{"compound": "GaAl7N8", "space_group": "Cm", "system": "interstitial Ni, an ordered alloy", "method": "r2SCAN with HSE06 band edges", "remark": "a lower state may be missing", "maximum stable charge state [e]": 2}
{"compound": "amorphous In-Ga-Zn oxide (In:Ga:Zn = 1:3:6)", "system": "O atom (bonded to 4 Zn; 2.72 Å from the defect) at interstitial H (charge -1; as H on metal; nearest metals Zn at 1.6 Å, Zn at 1.7 Å, Zn at 2.7 Å, Zn at 3.0 Å and Zn at 3.0 Å)", "method": "LAK on r2SCAN geometries", "remark": "such values missed their lab check; a learned potential made the glass; usually not the lowest form at this charge", "electric quadrupole coupling constant C_Q of the O-17 nucleus [MHz]": 1.80}
{"compound": "amorphous SiO2 with 4.1 OH/nm²", "system": "reaction O-[C6H12BO2]* + MoO2Cl2 → O-MoOCl2(O[C6H12BO2])* at a full inhibitor layer of pinacolborane (bound by HBpin + H* → BC6H12O2* + H2; 2.8 per nm²), less one molecule per cell,, 1.45 nm² cell, gas at 10 Pa", "method": "transition-state theory on HSE06-D3(BJ)//r2SCAN+rVV10", "remark": "not checked against measurements; one patch of a glass that a learned potential made; the product can fall back, so it assumes a further step that takes 1 s; the slab has a lower form; with estimated vibrations", "base-10 logarithm of the per-site net rate in s⁻¹ at 250 °C, assuming no competing reactions": -11.9, "base-10 logarithm of the per-site net rate in s⁻¹ at 400 °C, assuming no competing reactions": -12.3, "base-10 logarithm of the per-site net rate in s⁻¹ at 550 °C, assuming no competing reactions": -12.6}
{"compound": "the reaction Ti(C6H6)* → Ti(cyclo[CCHCHCHCHCH])* + H* on N/Ti-terminated TiN(100)", "method": "harmonic transition-state theory on rev-vdW-DF2", "remark": "this method missed its lab check on barriers", "200 °C forward rate constant, log10(k/s⁻¹)": -2.5, "300 °C forward rate constant, log10(k/s⁻¹)": 0.1, "400 °C forward rate constant, log10(k/s⁻¹)": 1.9, "log10 of the reverse rate coefficient in s⁻¹ per surface site at 300 °C, for unit coverages of the reacting species": 8.2}
{"compound": "gaseous MoOCl4⁻", "system": "doublet, anion of: tetrachlorooxomolybdenum", "method": "ωB97X-D3(BJ)", "Mo–O distance [angstrom]": 1.636, "center-to-ligand Mo-Cl separation [angstrom]": 2.346, "minimum Cl-Mo-Cl angle [deg]": 86, "largest chlorine–molybdenum–chlorine bond angle [deg]": 149, "Cl-Mo-O bond angle (min.) [deg]": 105, "widest Cl–Mo–O angle [deg]": 106}
{"compound": "H-terminated Si(001)-(2×1) except at the reaction site", "system": "reaction SiH2Cl2(g) → SiHCl2* + H* (dissociative adsorption) at the two atoms of one dimer (bare Si and bare Si), 2.36 nm² cell", "method": "transition-state theory on HSE06-D3(BJ)//r2SCAN+rVV10 with a ωB97M-V cluster correction", "remark": "r2SCAN+rVV10 missed its lab check on barriers", "log10 of the rate in s⁻¹ per unoccupied site for gas-phase reactant at 1 Torr crossing the barrier at 400 °C": 2.4, "log10 of the rate in s⁻¹ per unoccupied site for gas-phase reactant at 1 Torr crossing the barrier at 600 °C": 2.2, "log10 of the rate in s⁻¹ per unoccupied site for gas-phase reactant at 1 Torr crossing the barrier at 800 °C": 2.1, "log10 of the rate in s⁻¹ per unoccupied site for gas-phase reactant at 1 Torr crossing the barrier at 1000 °C": 2.1, "log10 of the rate constant in s⁻¹ from the adsorbed state at 400 °C": 10.8, "log10 of the rate constant in s⁻¹ from the adsorbed state at 600 °C": 11.1}
{"compound": "interstitial Ni inside the layer in free-standing monolayer 2H-MoTe2", "method": "rev-vdW-DF2", "remark": "not checked against measurements", "binding energy of the free neutral atom to the sheet (positive if bound) [eV]": 4.05}
{"compound": "isolated neutral Sr–Nb atom pair", "system": "lowest electronic state found, spin-unrestricted", "method": "scalar-relativistic CCSD(T)", "remark": "unlike r2SCAN's", "number of unpaired electrons (nα − nβ) at r = 1.8 Å": 1, "number of unpaired electrons (nα − nβ) at r = 2 Å": 1}
{"compound": "wurtzite-type Al0.67Sc0.33N with gallium substituted on 25% of the cation sites", "system": "stress-free, one quasi-random Al20Sc16Ga12N48 cell, single domain", "method": "LDA", "remark": "the same calculation in r2SCAN+rVV10 missed its lab check", "piezoelectric strain constant d33 [pm/V]": 22.9, "piezoelectric strain constant d31 [pm/V]": -8.5, "piezoelectric strain constant d15 [pm/V]": -3.1, "d33,f (clamped film, along c) [pm/V]": 11.73}
{"compound": "the reaction POF3* → PF3* + O* on Rh(111)", "method": "harmonic transition-state theory on optB88-vdW//rev-vdW-DF2", "remark": "the same calculation in rev-vdW-DF2 missed its lab check on barriers", "200 °C forward rate constant, log10(k/s⁻¹)": 12.0, "300 °C forward rate constant, log10(k/s⁻¹)": 12.2, "400 °C forward rate constant, log10(k/s⁻¹)": 12.3, "log10 of the reverse rate coefficient in s⁻¹ per surface site at 300 °C, for unit coverages of the reacting species": 5.1, "log10 of the reactive uptake coefficient per gas-surface collision at T = 300 °C": -0.5}
{"compound": "GaSb", "system": "B at the Sb position, charge -2, no free-carrier scattering, 1e20 defects/cm³", "method": "r2SCAN + T-matrix and Boltzmann transport", "remark": "this method missed its lab check on dopants that give free carriers", "mean inverse phonon lifetime at 0.5 THz from the defect mass difference alone [ns⁻¹]": 0.044, "mean inverse phonon lifetime at 1 THz from the defect mass difference alone [ns⁻¹]": 0.75, "mean inverse phonon lifetime at 1.5 THz from the defect mass difference alone [ns⁻¹]": 6.5, "mean inverse phonon lifetime at 2 THz from the defect mass difference alone [ns⁻¹]": 30, "mean inverse phonon lifetime at 3 THz from the defect mass difference alone [ns⁻¹]": 23}
{"compound": "Si-Cl bond cleavage in SiH(SiH3)2-Cl (cluster model of halogen-etched Si) by aqueous HF2⁻", "system": "3 further explicit waters, etchant at 1 mol/L, associative path", "method": "DLPNO-CCSD(T)/CBS//B3LYP-D4 plus ωB97M-V/SMD solvation", "remark": "this method missed its lab check; rough, as its top isn't a saddle", "activation free energy at 25 °C (largest rise from the reactants or any earlier minimum) [kJ/mol]": 34.7, "log10 of the Eyring rate constant per bond (s⁻¹) at 25 °C and 1 M etchant": 6.7}
{"compound": "HfO2 with an amorphous structure", "system": "one Kr atom", "method": "rev-vdW-DF2 on r2SCAN+rVV10 geometries", "remark": "not checked against measurements; a learned potential made the glass; in some cells the gas only turns or shifts at the saddle, or the barrier is only a lower bound for its path, or a lower path may be missing, or one of the path's saddles is unconfirmed, so the barrier may be too low", "median percolation barrier for permeation through 5 glass cells, each measured from the free gas [eV]": 6.41, "energy barrier for diffusion along the easiest path through the glass (highest point minus lowest-energy site, median of 5 supercells) [eV]": 4.05}
{"compound": "SiBr2I* on Si-terminated Mo5Si3(110)", "method": "rev-vdW-DF2", "d_min(Si_ads-Si_surf) [angstrom]": 2.52, "d_min(Br–Mo), adsorbate Br to surface Mo [angstrom]": 2.64, "d_min(I–Mo), adsorbate I to surface Mo [angstrom]": 2.81, "d_max(Br-Si) within the adsorbate [angstrom]": 2.71, "internal Si-I bond length of the adsorbate [angstrom]": 2.90}
{"compound": "W/1T-SnS2 monolayer with one upper-face S monovacancy (one W atom, no substrate)", "method": "r2SCAN+rVV10", "remark": "this method missed its lab check; may not be converged", "Eb at the lowest-energy site, relative to the free atom (positive = bound) [eV]": 7.96, "saddle-point energy for passing through, measured from the free-atom limit [eV]": -4.44, "most favourable site energy per W atom relative to bulk W [eV]": 0.40, "E_f of the penetration transition state (μ_W = bulk W) [eV]": 3.92, "energy at the most stable site relative to an adatom on the pristine sheet [eV]": -2.89, "transition-state energy of through-layer migration, adatom on the pristine layer as reference [eV]": 0.63}
{"compound": "NiSi", "space_group": "Pnma", "system": "W diffusion via vacancies, on Ni's site, paired with a vacancy of Ni, axes b < a < c", "method": "PBEsol on r2SCAN geometries", "remark": "not checked against measurements; activation energies built on it missed their lab check", "diffusion barrier along [010] [eV]": 1.99, "upper bound on the migration barrier for three-dimensional diffusion [eV]": 2.60, "highest saddle-point energy for solute jumps, relative to the most stable solute–vacancy pair [eV]": 1.87}
{"compound": "Al(CH3CH(CH2)CH3)3 adsorbed on Al-terminated θ-CuAl2(001) precovered with 15.9 Al per nm²", "system": "1.83 nm² cell", "method": "optB88-vdW//rev-vdW-DF2", "remark": "the same calculation in rev-vdW-DF2 missed its lab check on clean surfaces; the surface itself rearranges; a bond is so stretched that an adsorbate may be little more than its pieces; an adsorbed state may be short-lived", "chemisorption or physisorption energy (negative if bound) [eV]": -1.58}
{"compound": "second intermediate in the aqueous cleavage of the Si-N bond of Si(OH)3-NHSiH3 (a cluster model of silicon nitride) by acid hydrolysis with H3O⁺", "system": "3 further explicit waters, etchant at 1 mol/L, associative path; at this point: adduct", "method": "ωB97M-V/SMD//B3LYP-D4", "Si(central)–N(leaving) Wiberg index": 0.40, "IAO charge on the central Si atom [e]": 1.86, "IAO charge q(N) of the leaving atom [e]": -0.94}
{"compound": "clean Cu(111)", "system": "reaction Hf(NMe2)4 → C8H23HfN4* + H* (by C-H scission; Hf(NMe2)4 = tetrakis(dimethylamido)hafnium) at a full inhibitor layer of benzenethiol (bound by PhSH → C6H5S* + ½ H2; 5.4 per nm²), less one molecule per cell,, 1.48 nm² cell, gas at 10 Pa", "method": "transition-state theory on optB88-vdW//r2SCAN+rVV10", "remark": "not checked against measurements; a higher saddle may lie on the way; a product has no bond to the surface, and might desorb; a surface atom is drawn up, over an unknown barrier; an unconfirmed saddle; assumes that the H is carried off; the inhibitors move aside, over an unknown barrier; with estimated vibrations", "base-10 logarithm of the per-site net rate in s⁻¹ at 150 °C, assuming no competing reactions": -29.1, "base-10 logarithm of the per-site net rate in s⁻¹ at 250 °C, assuming no competing reactions": -24.6, "base-10 logarithm of the per-site net rate in s⁻¹ at 350 °C, assuming no competing reactions": -21.5}
{"compound": "a-InGaZnO4 (cooling rate 3 K/ps)", "system": "O atom (bonded to 1 In, 1 Ga and 1 Zn; to 1 In, 1 Ga and 2 Zn without the defect; 1.93 Å from the defect) at interstitial H (charge -1; as a hydroxyl; nearest metals Ga at 2.4 Å, Ga at 2.5 Å, Zn at 2.5 Å, Ga at 2.6 Å and In at 2.7 Å)", "method": "LAK on r2SCAN geometries", "remark": "such values missed their lab check; a learned potential made the glass; metals trap two of the electrons, and in HSE06 such forms are almost never as stable as charge +1; includes a lasting rearrangement of the glass", "electric quadrupole coupling constant C_Q of the O-17 nucleus [MHz]": -3.42}
{"compound": "Ca,Ta-codoped polar orthorhombic ZrO2 (Pca2₁) with 3.12% Ca and 6.25% Ta on the cation sites", "system": "stress-free, one quasi-random Zr29Ta2CaO64 cell, uniform polarization reversal with oxygen crossing the cation planes, through Pbcm", "method": "PBEsol", "remark": "not checked against measurements", "ferroelectric switching barrier [meV per formula unit]": 133.5, "energy of the switched state referenced to the as-built state, dopants staying on the same sites [meV per formula unit]": 0.2, "half of the polarisation reversal 2P_s along the c-axis [μC/cm²]": 66.3}
{"compound": "amorphous ternary oxide containing indium and zinc in a mole ratio of 1 to 1", "system": "Zn atom (bonded to 4 O; 3.54 Å from the defect) at interstitial H (charge -1; as H on metal; nearest metals In at 1.8 Å, In at 2.0 Å, In at 2.9 Å, In at 2.9 Å and In at 3.0 Å)", "method": "r2SCAN", "remark": "such values missed their lab check; a learned potential made the glass; usually not the lowest form at this charge; the sign means little, as η is near 1", "⁶⁷Zn NMR quadrupolar coupling parameter C_Q [MHz]": 14.7, "quadrupolar asymmetry parameter ηQ": 0.94}
{"compound": "clean Mo(110)", "system": "reaction MoO2Cl2 → MoO2Cl* + Cl* at a full inhibitor layer of 2,2,6,6-tetramethyl-3,5-heptanedione (enol) (bound by Hthd → C11H19O2* + ½ H2; 1.3 per nm²), 1.54 nm² cell", "method": "r2SCAN+rVV10", "remark": "not checked against measurements", "final-state energy with products adsorbed, relative to reactants at infinite separation [eV]": -5.55}
{"compound": "the reaction cyclo[CCCHCHCH]* → CHCHCCCH* on Co/Si-terminated CoSi(100)", "method": "rev-vdW-DF2", "remark": "not checked against measurements", "ΔrE for separately adsorbed species [eV]": 0.08}
{"compound": "glassy Ga2O3", "system": "Ga atom (bonded to 4 O at 1.82 to 1.89 Å) (the lower in coupling of 2 such), defect-free, quenched sample 3", "method": "LAK on r2SCAN geometries", "remark": "such values missed their lab check; a learned potential made the glass", "nuclear quadrupole coupling constant C_Q of ⁷¹Ga [MHz]": -17.5}
{"compound": "Si2N2O", "space_group": "Cmc21", "system": "Al on Si's site next to interstitial H, charge +1, spin 1/2, about C1 symmetry, nucleus: O with 2 Si at 1.60 to 1.64 Å, 2.64 Å from the atom with the most spin", "method": "r2SCAN on HSE06 geometries", "¹⁷O quadrupolar coupling constant CQ [MHz]": -4.61, "net unpaired spin inside the atomic Voronoi polyhedron [electrons]": 0.032}
{"compound": "stepped H-terminated 4H-SiC(000-1) surface with bilayer-high steps", "system": "reaction H* + H* → H2(g) (recombinative desorption) at an atom of a step's edge and a top atom bonded to it (Si-H and C-H), 2.62 nm² cell", "method": "transition-state theory on rev-vdW-DF2//r2SCAN+rVV10", "remark": "r2SCAN+rVV10 missed its lab check on barriers", "common logarithm of the reaction rate constant over the barrier (s⁻¹) at T = 1100 °C": 1.9, "common logarithm of the reaction rate constant over the barrier (s⁻¹) at T = 1350 °C": 3.7, "common logarithm of the reaction rate constant over the barrier (s⁻¹) at T = 1600 °C": 5.0}
{"compound": "ligand exchange reaction [Al(H2O)6]³⁺ + C2F3O2⁻ → [Al(C2F3O2)(H2O)5]²⁺ + H2O in water", "system": "ligand, in any protonation state: trifluoroacetate", "method": "r2SCAN-D4/SMD//B3LYP-D4 with 12 explicit outer waters", "remark": "the same calculation in ωB97M-V/SMD missed its lab check; the method's mean absolute error on like measurements is 1.9 log units", "log10 of the complex formation constant at 25 °C": 2.4}
{"compound": "half-Heusler MgNiBi", "space_group": "F-43m", "system": "r2SCAN structure", "method": "r2SCAN", "ρ₀λ product (constant mean free path approximation) [×10⁻¹⁶ Ω m²]": 11.2}
{"compound": "TaC", "space_group": "Fm-3m", "system": "Si diffusion via vacancies, on C's site, paired with a vacancy of C", "method": "r2SCAN", "remark": "not checked against measurements; activation energies built on it missed their lab check", "Em (3D) [eV]": 3.30, "highest saddle-point energy for solute jumps, relative to the most stable solute–vacancy pair [eV]": 3.30}
{"compound": "the gas-phase dissociative ionization e⁻ + TaF2Cl2 → TaFCl2⁺ + F + 2 e⁻", "method": "r2SCAN-D4//ωB97X-D3(BJ)", "remark": "not checked against measurements", "thermochemical onset at 0 K [eV]": 13.62}
{"compound": "bare Ru(0001)", "system": "reaction HexSH → C6H13S* + H* (by C-H scission; HexSH = hexanethiol), 1.01 nm² cell", "method": "RPBE//r2SCAN+rVV10", "remark": "r2SCAN+rVV10 missed its lab check on barriers; a lower path may exist", "activation energy Ea referenced to the adsorbed state [eV]": 0.87, "saddle-point energy relative to the isolated reactants [eV]": 0.55}